Calculated properties

- BaSiN2(010)/hexagonal MoS2(0001) interface: r2SCAN+rVV10 work of separation 0.567 J/m², shortest distance across 3.31 Å, interface dipole -2.77 eV
- Im-3m Fe(110) on P-4m2 AlGaAs2(100) [zincblende (110)]: r2SCAN+rVV10 shortest distance across 2.43 Å, interface dipole 0.655 eV
- SiO2(100) [I-42d]/CaMgC2O6(10-14) heterostructure: r2SCAN+rVV10 with HSE06 band edges valence offset (film less substrate) -0.998 eV, conduction offset (film less substrate) -0.368 eV
- Pnma Sr2Ge(001) on Pnma CaTiO3(010): r2SCAN+rVV10 work of separation 1.44 J/m², shortest distance across 2.41 Å, interface dipole -1.31 eV
- AgGaS2(101) covered by YB6(110): r2SCAN+rVV10 with HSE06 band edges (remark: this method failed a lab check: a barrier's change between two metals on one substrate) electron barrier 1.08 eV, hole barrier 1.19 eV
- SrZn2As2(10-11)/CaCd2As2(10-11) heterostructure: r2SCAN+rVV10 with HSE06 band edges valence offset (film less substrate) 0.0577 eV, conduction offset (film less substrate) 0.240 eV
- ZnSiN2(100)/AlN(10-10) interface: r2SCAN+rVV10 work of separation 4.77 J/m², shortest distance across 1.78 Å, interface dipole 0.767 eV
- CaO(100)/cubic GaN(110) heterostructure: r2SCAN+rVV10 with HSE06 band edges valence offset (film less substrate) -0.647 eV, conduction offset (film less substrate) 1.66 eV [experiment: the interface of GaN with CaO: valence band offset 1 eV (GaN's edge is the higher, film, XPS), conduction band offset 2.5 eV (CaO's edge is the higher, film, XPS)]
- SnSe(100) [Pnma]/rhombohedral Al2O3(01-12) heterostructure, lattice match 2: r2SCAN+rVV10 with HSE06 band edges valence offset (film less substrate) 3.67 eV, conduction offset (film less substrate) -3.54 eV
- PdAs2(100)/Au(100) interface, lattice match 4: r2SCAN+rVV10 work of separation 1.77 J/m², shortest distance across 2.44 Å, contact potential -0.338 eV
- R-3m YOF(0001) on R-3m GeSb2Te4(0001): r2SCAN+rVV10 work of separation 0.233 J/m², shortest distance across 3.24 Å, interface dipole 0.0535 eV
- Ca4As2O(101)/RbHoS2(11-20) heterostructure, lattice match 2: r2SCAN+rVV10 with HSE06 band edges (remark: 4f levels left out) valence offset (film less substrate) 1.79 eV, conduction offset (film less substrate) 0.497 eV
- MgF2(101)/LaGaO3(110) heterostructure, lattice match 3: r2SCAN+rVV10 with HSE06 band edges valence offset (film less substrate) -2.24 eV, conduction offset (film less substrate) 1.88 eV
- phosphorene on WSTe: r2SCAN+rVV10 with HSE06 band edges electron barrier from the lower sheet into the upper -0.788 eV
- Zn0.5Cd0.5Se/Zn0.5625Cd0.3125Mg0.125Se on InP(001): HSE06 + spin-orbit coupling electron barrier from the first layer into the second 0.190 eV, hole barrier from the first layer into the second 0.0548 eV, calculated first layer's gap 1.75 eV, calculated second layer's gap 2.00 eV
- Cu2SnTe3(010)/AgInS2(101) interface, lattice match 2: r2SCAN+rVV10 (remark: this method failed a lab check: work of separation) work of separation 0.592 J/m²
- Au(100)/In2S3(001) interface: r2SCAN+rVV10 shortest distance across 2.51 Å, interface dipole 0.115 eV
- CaGa4O7(100)/TiO2(101) [P4_2/mnm] heterostructure: r2SCAN+rVV10 with HSE06 band edges valence offset (film less substrate) -0.921 eV, conduction offset (film less substrate) 0.189 eV
- LaPd3(111)/MoSe2(0001) interface: r2SCAN+rVV10 (remark: this method failed a lab check: work of separation) work of separation 1.04 J/m²
- TiN(100)/SrMg2N2(0001) interface: r2SCAN+rVV10 (remark: this method failed a lab check: work of separation) work of separation 1.40 J/m²
- Mg(10-11)/LuNbO4(110) interface: r2SCAN+rVV10 shortest distance across 2.05 Å, interface dipole 1.95 eV
- Pd(111)/SrSiO3(10-1) interface: r2SCAN+rVV10 shortest distance across 2.13 Å, interface dipole 1.08 eV
- Pm-3m TmMg(100) on I4/mmm TiAl3(001): r2SCAN+rVV10 work of separation 2.76 J/m², shortest distance across 2.98 Å, contact potential -1.11 eV
- CoAl(110) on top of SrO-terminated SrTiO3(001): r2SCAN+rVV10 with HSE06 band edges electron barrier 1.13 eV